Formula; Symmetry; Method; Remark; E_f [eV per atom]
ScTa3Ag4; I4mm; r2SCAN+SOC; -; 0.17
YNbGe; P4/nmm; rev-vdW-DF2; -; -0.68
Ta4Co3; P6/mmm; MS-PBEl; -; -0.18
La2AlNiO6; C2/m; r2SCAN meta-GGA; -; -3.01
VNb3C2N2; P4/mmm; HSE06 hybrid DFT; -; -0.81
BiScO2S; P4mm; r2SCAN+D3(BJ); -; -2.23
Cu2CdZnO4; I-42m; HSE06 hybrid DFT; -; -0.75
BaSr3Cu2O4Se2; I4mm; r2SCAN+rVV10; -; -2.11
Ru4Al3Ge; Pmmm; GGA-PBEsol; -; -0.58
Hf2SnN; R-3m; PET-MAD-S 1.6 (machine-learned potential); -; -1.10
HfTaZnGa; I-4m2; PET-OMAD-S (machine-learned potential); -; -0.24
Mg3BN3; P4/mmm; r2SCAN meta-GGA; -; -0.99
Ti3Zn2Ga; P4/mmm; HSE06 hybrid DFT; -; -0.28
ZrPt2S5Se; P3m1; LAK; doubtful: it includes the strain energy of another functional's geometry; -0.84
B3AlNSb3; R3m; PET-OMAD-S (machine-learned potential); -; 0.62
Ag2CdGeSeTe3; Cm; HSE06 hybrid DFT; -; -0.30
Li4HgN2; R-3m; r2SCAN meta-GGA; -; -0.38
Ti2CoN; Cmcm; HSE06 hybrid DFT; -; -0.86
SrSnP; P4/nmm; MACE-MPA-0 (machine-learned potential); -; -0.76
orthorhombic LaLuO3; -; r2SCAN+D3(BJ)-ATM; -; -3.83
YPt2Cu; P4/mmm; HSE06 hybrid DFT; -; -0.95
TiAgZnAl; F-43m; OFR2; -; -0.08
ordered Hf0.25Ti0.75Zn; I4/mmm; HSE06 hybrid DFT; -; -0.13
In2Sb; P63/mmc; rVV10; -; 0.00